1. a regular Al atom (as a self-trapping site) near the interface of amorphous Al2O3 on amorphous InGa3Zn2O8, 1.9 Å into the amorphous Al2O3 from interface 2, at a site bonded to 4 O: TASK (remark: one site in one model; shallow levels aren't counted) stable charge across the gap of amorphous InGa3Zn2O8 0.00 e
2. Ga-site Hf near the a-HfO$_2$/a-InGa$_3$Zn$_2$O$_8$ interface, within a-InGa$_3$Zn$_2$O$_8$, 3.8 Å beyond interface 1, first shell of 5 O: TASK (remark: one site in one model; shallow levels aren't counted) stable charge across the gap of amorphous InGa3Zn2O8 1 e